When VTi$_2$O$_4$ [C2/c] is calculated with r2SCAN+U, the maximum atomic magnetic moment μ$_{max}$ is 2.12 μ_B and the saturation magnetic polarisation J$_s$ is 0.00 T.

We ran r²SCAN on Ca3N2 [Ia-3] and found that its cell volume per atom is 18.5 Å3/atom.

We ran r2SCAN+rVV10 on Al$_2$Fe$_2$S$_5$ [P2/c] and found that its cell volume per atom is 18.9 Å3/atom.

When the (100) surface of TiSnO4 [Cmmm] (slab: large) is calculated with the study of adsorption in HSE06+D4 (starting from r2SCAN+rVV10's structures), the adsorption energy of hydrogen from HSE06 with the D4 dispersion correction is -1.25 eV.

We ran PBEsol on In$_6$ZrCe [P4/mmm] (remark: the magnetic order is undecided) and found that its magnetic moment is 0.06 Bohr magnetons per atom.

When Ag3Sc(PO4)2 [C2/m] is calculated with DD-r2SCANH with spin-orbit coupling, the calculated bandgap is 4.52 eV.

When Ni$_7$CuS$_{16}$ [P-1] is calculated with HSE06 (remark: the magnetic order is undecided), the magnetic moment is 0.04 Bohr magnetons per atom.

We ran r²SCAN on InZn$_2$SbO$_6$ [R3] (remark: no self-trapped carrier was found) and found that its self-trapping energy E$_{ST}$ for electrons is 0.00 eV and its small electron polaron binding energy on a metal or metalloid site is 0.00 eV.

When V$_7$AlBa$_{24}$O$_{40}$ [I-4m2] is calculated with r2SCAN+U, the enthalpy of formation is -2.97 eV atom⁻¹.

We ran r2SCAN+rVV10 on ScCa$_2$O$_3$(010) [Immm] and found that its γ$_{surf}$ is 0.82 J/m^2.

When W$_5$Li$_7$O$_{16}$(112) [P-1] (on: anion) is calculated with r2SCAN+U, the H adsorption energy at an anion site is -0.70 eV.

When RbNaTiO3 [C2/c] is calculated with the study of doping limits (r2SCAN, against HSE06's band edges), the n-type Fermi-level limit below E$_C$ is 0.12 eV.

We ran r²SCAN on Ta$_8$Ga$_7$MnF$_{48}$ [P1] and found that its volumetric mass density is 4.68 g/cm³, its decomposition energy ΔE$_d$ (compound minus competing phases) is 52 meV atom⁻¹ and its crystal binding energy relative to isolated atoms is 5.07 eV atom⁻¹.

When CdHg$_2$Se$_2$S [Cmc2$_1$] is calculated with r²SCAN, the shear modulus is 14 GPa and the Young's modulus is 39 GPa.

We ran r²SCAN on the point defect $\mathrm{V_{Cu}}$ (q = 0) in CuPtCa$_2$ [P2$_1$/m] (Cu-rich limit) and found that its E$_f$ is 0.35 eV.

We ran r2SCAN+rVV10 on the (20-1) surface of Nb2PdTe6 [C2/m] and found that its WF is 4.84 eV.

We ran r2SCAN+rVV10 on AlSc$_3$O(110) [Pm-3m] and found that its WF is 2.92 eV.

We ran HSE06 on NaCuO [I4/mmm] and found that its calculated min. direct gap is 2.81 eV.

When hexagonal GaInO$_3$(10-10) [P6$_3$/mmc] is calculated with r2SCAN+rVV10, the valence band maximum below the vacuum level is 6.21 eV.

We ran r²SCAN on the point defect $\mathrm{V_{N}}$ (q = 0) in Mn$_2$NaN$_3$ [Cmc2$_1$] and found that its ΔM$_{tot}$ per vacancy is 0.93 μ_B.

We ran HSE06 on Sc$_2$MnO$_4$ [Fd-3m] and found that its calculated min. direct gap is 4.39 eV.

When the (210) surface of MgCd4S5 [I-4] is calculated with r2SCAN+rVV10, the valence band maximum below the vacuum level is 6.34 eV.

We ran r²SCAN on Al$_3$Ta$_2$(31-2) [C2/m] and found that its WF is 4.32 eV.

When InY$_2$N [P6$_3$/mmc] is calculated with r²SCAN, the bulk modulus is 90 GPa.